DFT results

[HSE06 on r2SCAN+rVV10 geometries] polar orthorhombic (Pca21) ZrO2 with Ge on 6.25% of the cation sites, clamped to the polar phase's (001) plane at -3% biaxial strain, in its own lowest orientation, one quasi-random Zr30Ge2O64 cell (remark: not checked against measurements): highest occupied electronic level measured from that of the polar Pca2_1 film, with energies lined up at the anions = -0.11 eV, CBM relative to the polar Pca21 film's CBM, anion-aligned = -0.02 eV
[CCSD(T)//ωB97X-D3(BJ)] H⁺ fragment ion production via e⁻ + AsH2Cl → AsHCl + H⁺ + 2e⁻ in the gas phase (remark: not checked against measurements): minimum energy thermochemically required for the reaction at 0 K = 16.55 eV
[DFT-r2SCAN] Nb on Ta's site in amorphous Ta36Si14N50, mean over sites (remark: a learned potential made the glass): Bader charge on the Nb atom = 1.66 e, QTAIM atomic volume of Nb = 11.8 Å3, magnetic moment of Nb = 0.0 Bohr magnetons, nearest-neighbour distance from Nb = 2.08 Å
[DFT-r2SCAN] m-HfO2, oxygen vacancy defect, O site in a shell of 3 Hf, mean radius 2.08 Å, charge states +1 and 0 with net moments of 1 μB and 0 μB respectively, the 0 state being metastable (remark: such values missed their lab check): E(q = +1, Req of q = 0) − E(q = +1, Req of q = +1) = 1.00 eV, Huang–Rhys factor for lattice relaxation after the charge-state change 0 → +1, evaluated in charge state +1 = 34, ħω_eff, charge state q = +1, along the +1/0 configuration coordinate = 24 meV, E(q = 0, Req of q = +1) − E(q = 0, Req of q = 0) = 0.92 eV, Huang–Rhys factor for lattice relaxation after the charge-state change +1 → 0, evaluated in charge state 0 = 32, ħω_eff, charge state q = 0, along the +1/0 configuration coordinate = 22 meV
[PBE0-D3(BJ)] gaseous SnCl4(C2H4): dipole moment = 0.77 D, orbital energy of the HOMO = -8.10 eV, calculated energy difference between the LUMO and the HOMO = 4.98 eV, zero-point correction = 149.8 kJ mol⁻¹, standard molar entropy at 298 K = 477 J/(mol K), calculated harmonic wavenumber of the strongest IR absorption band = 400 cm-1
[transition-state theory on r2SCAN+rVV10] model native oxide of Mo: a-MoO3, 4.1 OH nm⁻², reaction O-H* + MoF6 → O-MoF5* + HF, 1.46 nm² surface unit cell, gas-phase pressure of 10 Pa (remark: this method missed its lab check on sticking probabilities; a higher saddle may lie on the way; an unconfirmed saddle; an upper limit; from a constrained structure, not a true saddle; one patch of a glass that a learned potential made): Arrhenius Ea of the reaction from the adsorbed state at 250 °C = 1.07 eV, log₁₀ of the Arrhenius prefactor for the surface reaction starting from the adsorbed state, in s⁻¹, at 250 °C = 13.4, log10 of the rate constant from the adsorbed state in s⁻¹ at 250 °C = 3.1, base-10 logarithm of the reactive sticking coefficient, 250 °C = -10.5
[DFT-r2SCAN] 3C-SiC (F-43m) with Ge on 3.7% of the Si sites (1.8×10²¹ cm⁻³), periodic array of neutral dopants, at the undoped r2SCAN lattice (remark: not checked against measurements): average relative change in lattice parameter for an unconstrained cell = 0.185 %, relative change in lattice parameter per unit dopant concentration = 1.03 Å3, calculated strain-induced band-gap shift (dopant lattice strain only) = 0.004 eV
[DD-RSH-CAM] 3C-SiC in F-43m, Zr on Si's site: nearest-neighbour Zr–C distance, charge state 0 = 2.10 Å, magnitude of the Zr displacement from its lattice site for defect charge 0 = 0.01 Å
[r2SCAN+rVV10 on rev-vdW-DF2 geometries] clean ruthenium (0001) surface, ordered monolayer of the phosphonic acid C12H24F3O3P (R-PO(OH)2 → RPO3H* + ½ H2, R = 12,12,12-trifluorododecyl), packing density 3.17 molecules/nm², 1 per supercell (remark: not checked against measurements): energy change per molecule on reaction of the gas with the uncoated surface (negative if energy is released) = -3.24 eV, φ (uncoated substrate) = 5.17 eV
[r2SCAN on PBEsol geometries] PdAl in P213, randomly distributed substitutional Pd on Al sites, concentration 12% on the aluminum sublattice, 6.2 per 100 sites overall: N(EF) = 0.34 states/(eV atom)
[LDA on r2SCAN geometries] GaAs in P63mc, inversion domain boundary of the type IDB* on (10-10) (remark: not checked against measurements): planar fault energy = 216 mJ/m²
[ωB97M-V//ωB97X-D3(BJ)] the gas-phase dissociative ionization e⁻ + Zr(NH2)3(NMe2) → Zr(NH2)3⁺ + NMe2 + 2 e⁻ (remark: not checked against measurements): minimum energy thermochemically required for the reaction at 0 K = 9.45 eV